| formula | symmetry | case | experiment | functional | result |
|---|---|---|---|---|---|
| fcc Pd | - | uniaxial strain ∥ [111]: -0.5% | unstrained Pd (cubic, Fm-3m): density = 12.02 g/cm³ (293 K); unstrained Pd (fcc, Fm-3m): a = 3.89 Å | PBEsol | a-axis lattice constant 3.875 angstrom; volumetric mass density 12.15 g/cm³; mean nearest-neighbour (NN) spacing 2.734 angstrom; d_min(Pd–first shell) 2.734 angstrom; largest Pd–ligand distance in the first coordination shell 2.746 angstrom; mean lateral strain ε_lat 0.171 % |
| Hf2Zr2Si3Ge | Pm | (001) plane strained biaxially by -1.2% | - | PBEsol | a-axis lattice constant 5.210 angstrom; b 3.701 angstrom; cell parameter along the c axis 7.506 angstrom; volumetric mass density 8.513 g/cm³; mean nearest-neighbour (NN) spacing 2.559 angstrom; d_min(Zr–first shell) 2.650 angstrom |
| CrTiNbN3 | P3m1 | (0001) plane strained biaxially by -2% | - | PBEsol | a-axis lattice constant 2.944 angstrom; cell parameter along the c axis 7.375 angstrom; volumetric mass density 7.042 g/cm³; mean nearest-neighbour (NN) spacing 2.071 angstrom; d_min(N–first shell) 2.030 angstrom; largest N–ligand distance in the first coordination shell 2.184 angstrom |
| Ni9Cu3O16 | P-4m2 | - | - | PBE+U | a-axis lattice constant 5.854 angstrom; cell parameter along the c axis 8.274 angstrom |
| chalcopyrite ZnSiAs2 | - | - | a = 5.61, c = 10.88 Å (chalcopyrite, 298 K), density = 4.7 g/cm³ (chalcopyrite) | PBE | a-axis lattice constant 5.675 angstrom; cell parameter along the c axis 11.06 angstrom; volumetric mass density 4.538 g/cm³; mean nearest-neighbour (NN) spacing 2.416 angstrom |
| CdZn3S4 | P3m1 | +0.8% uniaxial strain along [0001] | - | PBE | a-axis lattice constant 3.911 angstrom; cell parameter along the c axis 13.07 angstrom; volumetric mass density 4.189 g/cm³; mean nearest-neighbour (NN) spacing 2.385 angstrom; d_min(Cd–first shell) 2.506 angstrom; largest Cd–ligand distance in the first coordination shell 2.560 angstrom |
| InAlO2 | R3m | at 4.5 GPa | - | PBE | a-axis lattice constant 2.893 angstrom; cell parameter along the c axis 19.43 angstrom; volumetric mass density 6.148 g/cm³; mean nearest-neighbour (NN) spacing 2.010 angstrom; mean distance d_avg of the 4 nearest atoms from the In site 2.680 angstrom |
| alpha-cristobalite SiO2 | P4_12_12 | - | a = 4.97, c = 6.93 Å (α-cristobalite, 298 K), density = 2.3 g/cm³ (cristobalite, tetragonal) | LDA | a-axis lattice constant 4.945 angstrom; cell parameter along the c axis 6.871 angstrom; volumetric mass density 2.375 g/cm³; mean nearest-neighbour (NN) spacing 1.608 angstrom |
| BaSrRu2O6 | Imm2 | (001) plane strained biaxially by +0.8% | - | PBE | a-axis lattice constant 5.708 angstrom; b 8.061 angstrom; cell parameter along the c axis 5.666 angstrom; volumetric mass density 6.664 g/cm³; mean nearest-neighbour (NN) spacing 2.137 angstrom; d_min(Ru–first shell) 2.016 angstrom |
| CoPd3Ni2Si3 | I-4m2 | - | - | r²SCAN | a-axis lattice constant 3.926 angstrom; cell parameter along the c axis 16.60 angstrom; volumetric mass density 7.528 g/cm³; mean nearest-neighbour (NN) spacing 2.394 angstrom; d_min(Si–first shell) 2.388 angstrom; largest Si–ligand distance in the first coordination shell 2.408 angstrom |
| AgAlSeTe | Cc | - | - | PBE | a-axis lattice constant 8.794 angstrom; b 8.800 angstrom; cell parameter along the c axis 7.207 angstrom; volumetric mass density 5.020 g/cm³; mean nearest-neighbour (NN) spacing 2.554 angstrom; conventional unit cell angle β 125.9 ° |
| InGaTe2 | P-6m2 | - | - | PBE+D3(BJ) | a-axis lattice constant 4.182 angstrom; cell parameter along the c axis 17.11 angstrom; volumetric mass density 5.634 g/cm³; mean nearest-neighbour (NN) spacing 2.690 angstrom; d_min(Te–first shell) 2.710 angstrom; largest Te–ligand distance in the first coordination shell 2.825 angstrom |